Simulation summary

When a surface Si atom (bonded to 2 O and C, and to Cl of the adsorbate; 1.9 Å below the adsorbate-free surface's top heavy atom) beside reacted atomic Cl (bonded to the surface, from which CH3 came loose) on non-crystalline SiO2 carrying 4.1 Si-CH3 terminations per nm² of surface (adsorbed at an areal density of 0.69/nm²) is calculated with PBEsol ΔSCF on r2SCAN+rVV10 geometries (remark: its lab check passed, but had no case like this; one small patch, and a learned potential made the glass; other products may be lower), the core-level Si 2p3/2 binding energy (from the vacuum level of the adsorbate-free surface, calibrated to one measured line) is 107.36 eV and the core-level Si 2p3/2 binding-energy shift (relative to the substrate's own line) is -0.47 eV.
We ran PBEsol ΔSCF on r2SCAN+rVV10 geometries on a Si atom (bonded to 2 F, and to O and Ir of the surface) of intact adsorbed SiF2 on O-covered Ir(111) (0.25 ML, fcc sites, 2×2) (adsorbed at an areal density of 0.98/nm²) (remark: its lab check passed, but had no case like this; a bond of the surface opens) and found that its core-level Si 2p3/2 binding energy (from the Fermi level, calibrated to one measured line) is 100.50 eV.
When a Si atom (bonded to 2 H and 2 Cl) of gaseous dichlorosilane (SiH2Cl2) (free gas-phase molecule) is calculated with HSE06 ΔSCF on r2SCAN+rVV10 geometries, the core-level Si 2p3/2 binding energy (from the vacuum level, calibrated to one measured line) is 108.88 eV and the core-level Si 2p3/2 binding-energy shift (relative to Si bonded to 4 H in gaseous SiH4) is 1.78 eV.
We ran PBEsol ΔSCF on r2SCAN+rVV10 geometries on a surface Si atom (bonded to 5 Ni; level with the surface's top heavy atom; one of 4 alike) of bare, unpassivated NiSi(010) (space group No. 62, Pnma setting, b shortest) (remark: its lab check passed, but had no case like this; the thin slab distorts; the surface is metastable, as it has a lower form) and found that its core-level Si 2p3/2 binding energy (from the Fermi level, calibrated to one measured line) is 99.70 eV and its core-level Si 2p3/2 binding-energy shift (relative to the substrate's own line) is -0.07 eV.
When a Si atom (bonded to O and 3 C) of gaseous hydroxytrimethylsilane (SiMe3(OH)) (free gas-phase molecule) is calculated with PBEsol ΔSCF on r2SCAN+rVV10 geometries, the core-level Si 2p3/2 binding energy (from the vacuum level, calibrated to one measured line) is 106.46 eV and the core-level Si 2p3/2 binding-energy shift (relative to Si bonded to 4 H in gaseous SiH4) is -0.64 eV.
We ran PBEsol ΔSCF on r2SCAN+rVV10 geometries on a surface Si atom (bonded to 3 Si, and to O of the adsorbate; level with the adsorbate-free surface's top heavy atom) beside reacted acetylacetone (enol) (turned into C5H9O2 (with H from the slab, on Si)) on H-terminated Si(100)-(2×1) (one H per dimer atom) (adsorbed at an areal density of 0.85/nm²) (remark: other products may be lower) and found that its core-level Si 2p3/2 binding energy (from the vacuum level of the adsorbate-free surface, calibrated to one measured line) is 104.79 eV and its core-level Si 2p3/2 binding-energy shift (relative to the substrate's own line) is 0.80 eV.
We ran r2SCAN ΔSCF on r2SCAN+rVV10 geometries on a surface Si atom (bonded to 3 Co and 3 Si, and to C of the adsorbate; level with the adsorbate-free surface's top heavy atom; one of 2 alike) beside reacted AlEt3 (split into C2H5Al (on Co and Si) and 2 × C2H5 (on Si)) on clean CoSi2(111) with the surface stacking sequence Si/Co/Si (adsorbed at an areal density of 0.91/nm²) (remark: its lab check passed, but had no case like this; other products may be lower) and found that its core-level Si 2p3/2 binding energy (from the Fermi level, calibrated to one measured line) is 99.04 eV, its core-level Si 2p3/2 binding-energy shift (relative to the substrate's own line) is -0.35 eV, its initial-state part of the Si 2p3/2 shift (relative to the substrate's own line) is -0.35 eV and its final-state (screening) part of the Si 2p3/2 shift (relative to the substrate's own line) is 0.00 eV.
We ran PBEsol ΔSCF on r2SCAN+rVV10 geometries on a Si atom (in C4H13NSi2; bonded to N and 3 C) of reacted SiMe3(NHSiMe3) (split into C4H13NSi2 (on Rh) and 2 × CH3 (on Rh)) on bare Rh(111) slab (adsorbed at an areal density of 1.01/nm²) (remark: its lab check passed, but had no case like this; other products may be lower; the hole is probably overscreened in this small cell) and found that its core-level Si 2p3/2 binding energy (from the Fermi level, calibrated to one measured line) is 100.82 eV.
We ran HSE06 ΔSCF on r2SCAN+rVV10 geometries on a Si atom (in Cl2HSi; bonded to H and 2 Cl, and to Ge of the surface) of reacted SiHCl3 (split into Cl2HSi (on Ge) and Cl (on Si)) on (100)-oriented Si0.5Ge0.5 with a bare surface (tilted dimers, p(2×2) superstructure) (adsorbed at an areal density of 0.82/nm²) (remark: its lab check passed, but had no case like this; one random arrangement of the alloy; other products may be lower) and found that its core-level Si 2p3/2 binding energy (from the vacuum level of the adsorbate-free surface, calibrated to one measured line) is 106.74 eV and its core-level Si 2p3/2 binding-energy shift (relative to the substrate's own line) is 2.51 eV.
When a Si atom (in ClH2Si; bonded to 2 H and Cl, and to N of the surface) of reacted SiH2Cl2 (split into ClH2Si (on N and Si) and Cl (on Si)) on clean (0001) surface of β-Si3N4 (adsorbed at an areal density of 0.67/nm²) is calculated with PBEsol ΔSCF on r2SCAN+rVV10 geometries (remark: its lab check passed, but had no case like this; the surface is metastable, as it has a lower form; other products may be lower), the core-level Si 2p3/2 binding energy (from the vacuum level of the adsorbate-free surface, calibrated to one measured line) is 107.64 eV and the core-level Si 2p3/2 binding-energy shift (relative to the substrate's own line) is 0.92 eV.
We ran r2SCAN ΔSCF on r2SCAN+rVV10 geometries on a surface Si atom (bonded to H, 2 Si and 4 Ti; level with the adsorbate-free surface's top heavy atom) beside reacted PH3 (split into PH2 (on Si and Ti) and H (on Si and Ti)) on pristine (001) facet of C54-type TiSi2 (adsorbed at an areal density of 0.64/nm²) (remark: its lab check passed, but had no case like this; the thin slab distorts; the surface is metastable, as it has a lower form; other products may be lower) and found that its core-level Si 2p3/2 binding energy (from the Fermi level, calibrated to one measured line) is 99.45 eV, its core-level Si 2p3/2 binding-energy shift (relative to the substrate's own line) is 0.48 eV, its initial-state part of the Si 2p3/2 shift (relative to the substrate's own line) is 0.54 eV and its final-state (screening) part of the Si 2p3/2 shift (relative to the substrate's own line) is -0.06 eV.
We ran PBEsol ΔSCF on r2SCAN+rVV10 geometries on a Si atom (bonded to 4 F, and to 2 O of the surface) of intact adsorbed SiF4 on clean amorphous InGaZnO4 surface (adsorbed at an areal density of 0.86/nm²) (remark: its lab check passed, but had no case like this; one small patch, and a learned potential made the glass) and found that its core-level Si 2p3/2 binding energy (from the vacuum level of the adsorbate-free surface, calibrated to one measured line) is 108.93 eV.
When a Si atom (in SiH2; bonded to 2 H, and to 4 Cu of the surface) of reacted SiH4 (split into SiH2 (on Cu) and 2 × H (on Cu)) on bare Cu(100) slab (adsorbed at an areal density of 0.99/nm²) is calculated with RPBE ΔSCF on r2SCAN+rVV10 geometries (remark: its lab check passed, but had no case like this; other products may be lower), the core-level Si 2p3/2 binding energy (from the Fermi level, calibrated to one measured line) is 100.09 eV.
When a Si atom (bonded to 2 H and N, and to 2 W of the surface; one of 2 alike) of intact adsorbed trisilylamine on bare W(110) slab (adsorbed at an areal density of 0.88/nm²) is calculated with PBEsol ΔSCF on r2SCAN+rVV10 geometries (remark: its lab check passed, but had no case like this; partly dissociated, with a bond stretched by over 18%; at best metastable, as a reacted form is lower), the core-level Si 2p3/2 binding energy (from the Fermi level, calibrated to one measured line) is 100.59 eV.
When a Si atom (bonded to H and N, and to 2 Ni of the surface) of intact adsorbed SiH3(NEt2) on clean (110)-oriented NiAl surface (adsorbed at an areal density of 1.08/nm²) is calculated with PBEsol ΔSCF on r2SCAN+rVV10 geometries (remark: its lab check passed, but had no case like this), the core-level Si 2p3/2 binding energy (from the Fermi level, calibrated to one measured line) is 100.67 eV.
We ran r2SCAN ΔSCF on r2SCAN+rVV10 geometries on a Si atom (in C2H7Si; bonded to H and 2 C, and to O of the surface) of reacted SiHMe3 (split into C2H7Si (on Al and O) and CH3 (on Al)) on clean α-Al2O3(0001) slab (adsorbed at an areal density of 0.73/nm²) (remark: its lab check passed, but had no case like this; other products may be lower) and found that its core-level Si 2p3/2 binding energy (from the vacuum level of the adsorbate-free surface, calibrated to one measured line) is 106.84 eV.